{"formula": "post-perovskite CoF3Na", "xc": "r²SCAN+U", "largest altermagnetic splitting [eV]": 0.01, "mean altermagnetic splitting [eV]": 0.001, "lead of the best altermagnetic order over the best other [meV per magnetic atom]": 0.0}
{"formula": "AlMnO5Sr2", "sg": "Ima2", "xc": "r²SCAN+U", "largest altermagnetic splitting [eV]": 0.10, "mean altermagnetic splitting [eV]": 0.013, "lead of the best altermagnetic order over the best other [meV per magnetic atom]": 0.0}
{"formula": "CuFeO5P", "sg": "C2/c", "xc": "r²SCAN", "largest altermagnetic splitting [eV]": 0.33, "mean altermagnetic splitting [eV]": 0.067, "lead of the best altermagnetic order over the best other [meV per magnetic atom]": 22.4}
{"formula": "AgFeOF2", "sg": "Imma", "xc": "r²SCAN", "largest altermagnetic splitting [eV]": 0.25, "mean altermagnetic splitting [eV]": 0.046, "lead of the best altermagnetic order over the best other [meV per magnetic atom]": 46.2}
{"formula": "CoFHO", "sg": "Pmn2_1", "xc": "r²SCAN+U+rVV10", "largest altermagnetic splitting [eV]": 0.33, "mean altermagnetic splitting [eV]": 0.040, "lead of the best altermagnetic order over the best other [meV per magnetic atom]": 6.9}
{"formula": "NiCO3", "sg": "R-3c", "xc": "r²SCAN+U", "largest altermagnetic splitting [eV]": 0.46, "mean altermagnetic splitting [eV]": 0.050, "lead of the best altermagnetic order over the best other [meV per magnetic atom]": 1.8}
{"formula": "perovskite-type CdO3V", "xc": "r²SCAN+U", "largest altermagnetic splitting [eV]": 0.07, "mean altermagnetic splitting [eV]": 0.014, "lead of the best altermagnetic order over the best other [meV per magnetic atom]": 6.7}
{"formula": "MnO2", "sg": "Pbcn", "xc": "r²SCAN+U+rVV10", "largest altermagnetic splitting [eV]": 0.32, "mean altermagnetic splitting [eV]": 0.053, "lead of the best altermagnetic order over the best other [meV per magnetic atom]": 0.0}